DFT results

compound & space group & system & theory & result \\
\hline
Ti5Mn7 & #164 & - & PBEsol+DMFT at 600 K with a fixed double counting, paramagnetic & paramagnet's gap by DMFT 0.0 eV; mass enhancement by DMFT 1.80; electronic heat capacity coefficient γ by DMFT, per formula unit 85.1 mJ/(mol K²); largest instantaneous local moment along one axis by DMFT 2.27 μB; lasting local moment by DMFT 0.86 μB \\
InTeS & #14 & - & G0W0 from r2SCAN, before the exciton & calculated band gap by G0W0, before the exciton 0.70 eV \\
CaRu2B2 & #70 & no spin & DFT (r2SCAN) & energy of formation -0.41 eV per atom \\
Zr3TiCu2 & P4mm & - & DFT (r2SCAN) & energy of formation -0.11 eV per atom \\
Cs2MgH4 & #139 & - & hybrid DFT (HSE06) & calculated least direct gap 4.24 eV \\
Fe9Pb2Ge7 & #191 & - & r2SCAN with spin-orbit coupling in second variation & orbital moment of the most magnetic atom in r2SCAN 0.045 μB \\
Ca2Pd3Cu & R-3m & (02-21) surface & DFT (r2SCAN) & work function 3.42 eV \\
La2Ru & #62 & - & DFT (r2SCAN) & energy of formation -0.32 eV per atom \\